crystal  space group  method  result
NdIrGe  Pnma  DFT-r2SCAN  pressure coefficient of the highest zone-center phonon frequency 4.61 cm⁻¹ per GPa; Grüneisen constant of the highest-wavenumber vibration at the Brillouin zone centre 2.52; Raman pressure coefficient ∂ω/∂p (highest-frequency Raman line) 4.61 cm⁻¹ per GPa; hydrostatic bulk modulus 118 GPa; frequency of the highest optical mode at q = 0 neglecting LO–TO splitting 216 cm⁻¹; upshift of the highest-wavenumber Raman line at 1% compressive linear strain 16.3 cm⁻¹
Mo2Si  Fddd  DFT-r2SCAN  pressure coefficient of the highest zone-center phonon frequency 3.28 cm⁻¹ per GPa; Grüneisen constant of the highest-wavenumber vibration at the Brillouin zone centre 1.69; Raman pressure coefficient ∂ω/∂p (highest-frequency Raman line) 3.28 cm⁻¹ per GPa; minimum Grüneisen parameter of zone-center modes above 50 cm⁻¹ 0.97; hydrostatic bulk modulus 260 GPa; frequency of the highest optical mode at q = 0 neglecting LO–TO splitting 506 cm⁻¹
YCu2Ge2  I4/mmm  DFT-r2SCAN  pressure coefficient of the highest zone-center phonon frequency 4.46 cm⁻¹ per GPa; Grüneisen constant of the highest-wavenumber vibration at the Brillouin zone centre 1.88; Raman pressure coefficient ∂ω/∂p (highest-frequency Raman line) 4.46 cm⁻¹ per GPa; minimum Grüneisen parameter of zone-center modes above 50 cm⁻¹ 1.87; hydrostatic bulk modulus 110 GPa; frequency of the highest optical mode at q = 0 neglecting LO–TO splitting 261 cm⁻¹
Ba2CrNbO6  P63/mmc  r2SCAN+U  pressure coefficient of the highest zone-center phonon frequency 6.85 cm⁻¹ per GPa; Grüneisen constant of the highest-wavenumber vibration at the Brillouin zone centre 1.27; Raman pressure coefficient ∂ω/∂p (highest-frequency Raman line) 5.67 cm⁻¹ per GPa; minimum Grüneisen parameter of zone-center modes above 50 cm⁻¹ 0.42; hydrostatic bulk modulus 149 GPa; frequency of the highest optical mode at q = 0 neglecting LO–TO splitting 805 cm⁻¹
Y2Ni4AlSi3  P-4m2  DFT-PBEsol  pressure coefficient of the highest zone-center phonon frequency 5.05 cm⁻¹ per GPa; Grüneisen constant of the highest-wavenumber vibration at the Brillouin zone centre 1.97; Raman pressure coefficient ∂ω/∂p (highest-frequency Raman line) 5.05 cm⁻¹ per GPa; minimum Grüneisen parameter of zone-center modes above 50 cm⁻¹ 1.43; hydrostatic bulk modulus 145 GPa; frequency of the highest optical mode at q = 0 neglecting LO–TO splitting 371 cm⁻¹
PbZrO4  P2/c  DFT-r2SCAN  pressure coefficient of the highest zone-center phonon frequency 5.92 cm⁻¹ per GPa; Grüneisen constant of the highest-wavenumber vibration at the Brillouin zone centre 1.24; pressure coefficient of the highest-frequency Raman-active mode 5.92 cm⁻¹ per GPa; minimum Grüneisen parameter of zone-center modes above 50 cm⁻¹ -6.00; hydrostatic bulk modulus 146 GPa; frequency of the highest optical mode at q = 0 neglecting LO–TO splitting 693 cm⁻¹
MoGaGe  Fdd2  DFT-r2SCAN  pressure coefficient of the highest zone-center phonon frequency 2.98 cm⁻¹ per GPa; Grüneisen constant of the highest-wavenumber vibration at the Brillouin zone centre 1.74; Raman pressure coefficient ∂ω/∂p (highest-frequency Raman line) 2.98 cm⁻¹ per GPa; minimum Grüneisen parameter of zone-center modes above 50 cm⁻¹ 1.10; hydrostatic bulk modulus 170 GPa; frequency of the highest optical mode at q = 0 neglecting LO–TO splitting 291 cm⁻¹
ZrGeSb  P4/nmm  DFT-PBEsol  pressure coefficient of the highest zone-center phonon frequency 3.75 cm⁻¹ per GPa; Grüneisen constant of the highest-wavenumber vibration at the Brillouin zone centre 1.83; Raman pressure coefficient ∂ω/∂p (highest-frequency Raman line) 3.58 cm⁻¹ per GPa; minimum Grüneisen parameter of zone-center modes above 50 cm⁻¹ 1.46; hydrostatic bulk modulus 109 GPa; frequency of the highest optical mode at q = 0 neglecting LO–TO splitting 224 cm⁻¹